With r2SCAN+rVV10, we obtain for CuC4H4O4·H2O (space group Pmn21) a shear modulus of elasticity of 12 GPa and a Young's modulus of 31 GPa.
Calculations on Mg3 Ni8 U1 (space group R3m, no. 160) with r2SCAN yield a ρ of 8.12 g cm⁻³, a signed distance to the hull of all other phases (positive above) of -6 meV/atom, a cohesive energy of 4.19 eV atom⁻¹ and a DOS at the Fermi level of 0.70 per eV per atom.